Compound	Symmetry	Case	Functional	Remark	Result
AcHgO6I	P312	neutral H interstitial defect, 27-atom cell	DFT (r2SCAN)	-	net μ_spin per cell 1 Bohr magnetons; maximum local spin moment 0.272 Bohr magnetons
Hf6GaSb2	P-62m	(10-10)-oriented surface, 19.4 Å film	hybrid DFT (HSE06)	-	work function φ 3.79 eV
Y3RuO7	C2221	-	DFT (PBEsol)	not the ground state	maximum local spin moment 1.642 Bohr magnetons
chalcopyrite CuBSe2	-	(110)-oriented surface, 7.4 Å film	DFT (r2SCAN)	-	calculated bandgap 1.31 eV
Ta3NbC2N2	P3m1	neutral C antisite on the N site (next to 4 Ta), 32-atom cell, from the pure elements	MACE-MPA-0 (machine-learned potential)	doubtful: it relaxed to a cell whose proportions differ from the given one's by over 8%	E_form 1.13 eV
TaNb5W2	I4/mmm	(100)-oriented surface, 11.4 Å film	HISS	doubtful: it includes the strain energy of another functional's geometry	E_surf 2.76 J/m2
AuIn2	Fm-3m	Ir-on-In substitution, 1 in 16	MACE-MPA-0 (machine-learned potential)	-	ΔE_sub 1.88 eV
TiAg3Zn12	P4/mmm	In substituting for Ag (site 1 of 2), 1 in 6	PET-MAD-S 1.6 (machine-learned potential)	-	ΔE_sub 0.53 eV
NbWGe2Si2	C2/m	(100)-oriented surface, 8.1 Å film	optB88-vdW	-	work function φ 4.43 eV
Au6CuAgSn6	R3	-	DFT (r2SCAN)	-	formation energy per atom -0.03 eV/atom
Ag2HgGeSTe3	Cm	-	PET-OMat-S (machine-learned potential)	-	average volume per atom 31.1 A^3/atom
K3CrO8	I-42m	-	PBEsol+SOC	-	calculated widest DOS gap near the Fermi level E_F 1.573 eV; calculated occupied-unoccupied gap 1.573 eV
Cd3Hg3Zn2Se8	Cmm2	P-on-Se substitution (next to 2 Cd, 1 Hg and 1 Zn), 1 in 16	DFT (r2SCAN)	-	lattice constant a 8.457 Å; b-axis length 8.482 Å; length of lattice vector c 12.12 Å; mean dopant–neighbour distance over the 4 closest atoms 2.448 Å; relative change in volume per atom -0.966 %
Mg2SnSiAs4	I-4	Ga-on-Mg substitution (site 2 of 2), 1 in 10	DFT-LDA	doubtful: it includes the strain energy of another functional's geometry	ΔE_sub 1.44 eV
TaMoS4	P-6m2	neutral Ta antisite on the Mo site, 24-atom cell, from the pure elements	SCAN	doubtful: it includes the strain energy of another functional's geometry	E_form -0.63 eV
MgIn2GeN4	I-42m	Al-on-Mg substitution, 1 in 5	hybrid DFT (HSE06)	-	calculated widest DOS gap near the Fermi level E_F 1.718 eV; calculated occupied-unoccupied gap 0.000 eV
CdHgZnTe3	P3m1	Ga-on-Zn substitution (site 2 of 2), 1 in 8	DFT (PBEsol)	doubtful: the moment doesn't fit the electron count, so bands are partly filled on this k-mesh	calculated occupied-unoccupied gap 0.000 eV
Ta4AlGe	I422	neutral Ta antisite on the Ge site, 24-atom cell, from the pure elements	hybrid DFT (HSE06)	doubtful: it includes the strain energy of another functional's geometry	E_form 3.79 eV
Ba6Au3Sb2As	Immm	-	DFT (r2SCAN)	-	average volume per atom 34.0 A^3/atom
In6N2P3Sb	Pm	neutral In antisite on the P site (site 1 of 3), 24-atom cell	DFT (PBEsol)	-	average DOS within approximately ±0.4 eV of the Fermi level 0.259 states/eV per atom
VHfTaC3	P3m1	neutral Hf-site vacancy, 24-atom cell, from the pure elements	DFT-LDA	doubtful: it includes the strain energy of another functional's geometry	E_form 7.30 eV
YSc3In2N6	C2	neutral Sc-site vacancy (site 2 of 3), 36-atom cell, from the pure elements	mBEEF	doubtful: it includes the strain energy of another functional's geometry	E_form 9.07 eV
CoPt2	I41/amd	(001)-oriented surface, 17.2 Å film	DFT (PBEsol)	-	magnetic moment per atom 0.89 μ_B/atom
Ca2Pt4Zn3Sn	P-4m2	Li-on-Zn substitution (5-fold site), 1 in 12	hybrid DFT (HSE06)	-	average DOS within approximately ±0.4 eV of the Fermi level 0.312 states/eV per atom